crystal & symmetry & functional & ratio of POP to total scattering rate for electrons in the pristine crystal at T = 900 K [%] & n-type power factor anisotropy at 900 K (AMSET, best-axis peak over worst-axis value at the same doping) & AMSET power factor at 900 K and optimal electron doping along the most favourable axis [μW/(cm K²)] & electron conductivity σ$_{n}$ at 900 K (10¹⁹ electrons/cm³, AMSET) [S/cm] & AMSET-calculated mobility at 900 K for an electron concentration of 10¹⁹ cm⁻³ [cm²/(V s)] \\
\hline
Ag$_{2}$InAlSe$_{2}$S$_{2}$ & C2 & AMSET without the carriers' screening of phonons (r2SCAN's bands fitted to HSE06's, with spin-orbit coupling) & 93 & 1.0 & 4.8 & 73 & 45 \\
LaIn$_{3}$S$_{6}$ & P2$_{1}$/m & AMSET without the carriers' screening of phonons (r2SCAN's bands fitted to HSE06's, with spin-orbit coupling) & 97 & 13.5 & 6.3 & 16 & 10 \\